Calculated properties

When a near-interface Ga vacancy, SiO₂ on the polar faces of GaN (depth 5.9 Å in GaN, interface 1 = Ga-polar (0001) GaN meeting SiO₂, 4 N nearest neighbours) is calculated with TASK (remark: one site in one model; not converged with the cell's size; an unsure charge correction; the same calculation in HSE06 missed its lab check), the effective correlation energy U (charge -1) is 0.53 eV and the effective correlation energy U (charge -2) is 0.46 eV.